PBE+D3(BJ) gives ordered WSe0.25S1.75 (R3m, rhombohedral) (ε_biax = +1% in the (0001) plane, all other strains zero) a mean distance to the nearest neighbour of 2.425 Å, a shortest distance from W to its first shell of neighbours of 2.414 Å and a longest distance from W to its first shell of neighbours of 2.537 Å. r²SCAN+D3(BJ) predicts that MoReS4 (C2/m, monoclinic) (uniaxial strain ∥ [001]: +2%, transverse dimensions constant) has a mean distance to the nearest neighbour of 2.385 Å, a shortest distance from S to its first shell of neighbours of 2.371 Å and a longest distance from S to its first shell of neighbours of 2.466 Å. GGA-PBE gives a two-dimensional (2D) nanosheet of NbWS4 (in-plane ε_xx = ε_yy = +3.6%) a mean distance to the nearest neighbour of 2.455 Å, a height between the outermost atoms of 3.056 Å, a shortest distance from Nb to its first shell of neighbours of 2.487 Å and a longest distance from Nb to its first shell of neighbours of 2.527 Å. GGA-PBE gives Li2PbNP (P4/mmm, tetragonal) (in the unit cell of Li2PbNAs) a mean distance to the nearest neighbour of 2.312 Å and a mean distance from the P site to its 12 nearest neighbours of 3.084 Å. GGA-PBE predicts that rock salt YbSe (Fm-3m, cubic) (remark: doubtful) has a mean distance to the nearest neighbour of 2.952 Å, a lattice constant a of 5.905 Å and a mean distance from the Se site to its 6 nearest neighbours of 2.952 Å. Measurements on it find a = 5.934 Å. GGA-PBEsol predicts that anatase TiO2 (I41/amd, tetragonal) ([110]–[001] shear strain: +1.5%) has a mean distance to the nearest neighbour of 1.929 Å, a shortest distance from O to its first shell of neighbours of 1.929 Å and a longest distance from O to its first shell of neighbours of 1.985 Å. GGA-PBEsol gives ordered InP0.25As0.75 (Pmm2, orthorhombic) (ε_biax = +2.4% in the (001) plane, all other strains zero) a mean distance to the nearest neighbour of 2.637 Å, a shortest distance from As to its first shell of neighbours of 2.670 Å and a longest distance from As to its first shell of neighbours of 2.688 Å. GGA-PBEsol predicts that Fe2Pt2Ni (I4mm) (on the lattice of Fe2Co2Ni) has a mean distance to the nearest neighbour of 2.352 Å and a mean distance from the Pt site to its 14 nearest neighbours of 2.661 Å. GGA-PBE predicts that LaOs4P12 (Im-3) (on the lattice of LaOs4As12) has a mean distance to the nearest neighbour of 2.539 Å and a mean distance from the P site to its 4 nearest neighbours of 2.523 Å. GGA-PBE predicts that Ba2Zr2N3F3 (P4mm, tetragonal) (ε_biax = -1.5% in the (001) plane, all other strains zero) has a mean distance to the nearest neighbour of 2.244 Å, a shortest distance from N to its first shell of neighbours of 1.913 Å and a longest distance from N to its first shell of neighbours of 2.153 Å. GGA-PBEsol predicts that AlAgCu2 (P-3m1, trigonal) (in the unit cell of NiAgCu2) has a mean distance to the nearest neighbour of 2.539 Å and a mean distance from the Al site to its 12 nearest neighbours of 2.568 Å. GGA-PBEsol predicts that TaWMo2N2 (P21/m, monoclinic) (uniaxial strain ∥ [100]: +3%, transverse dimensions constant) has a mean distance to the nearest neighbour of 2.150 Å, a shortest distance from W to its first shell of neighbours of 2.187 Å and a longest distance from W to its first shell of neighbours of 2.221 Å. GGA-PBEsol predicts that SrPbHfTiO6 (Pmm2, orthorhombic) (uniaxial strain ∥ [100]: -3.6%, transverse dimensions constant) has a mean distance to the nearest neighbour of 2.040 Å, a shortest distance from Sr to its first shell of neighbours of 2.601 Å and a longest distance from Sr to its first shell of neighbours of 3.078 Å. r2SCAN meta-GGA gives TaNb2C3 (C2/m, monoclinic) (in the unit cell of TaNb2N3) a mean distance to the nearest neighbour of 2.204 Å and a mean distance from the C site to its 6 nearest neighbours of 2.211 Å. GGA-PBE gives In4SbBi3 (Pmma, orthorhombic) ([100]–[001] shear strain: +2.25%) a mean distance to the nearest neighbour of 3.106 Å, a shortest distance from Sb to its first shell of neighbours of 3.069 Å and a longest distance from Sb to its first shell of neighbours of 3.071 Å. GGA-PBE gives NiCuAl2 (R3m, rhombohedral) (in the unit cell of AgCuAl2) a mean distance to the nearest neighbour of 2.591 Å and a mean distance from the Ni site to its 12 nearest neighbours of 2.733 Å.